PdTl2F3I (Amm2)
functional: HSEsol
calculated smallest direct gap: 1.949 eV